Q: What does SevenNet-0 (machine-learned potential) give for ordered Sr₀.₇₅Ca₀.₂₅O (Pm3̄m)?
A: The volume is 16.8 Å³ per atom.

Q: What does r²SCAN give for NaRb2TlI6 (R-3)?
A: The density is 4.385 g/cm³, the mean distance to the nearest neighbour is 3.166 Å, the lattice constant a is 8.744 Å, the lattice constant c is 19.90 Å and the mean distance from the I site to its 2 nearest neighbours is 3.102 Å.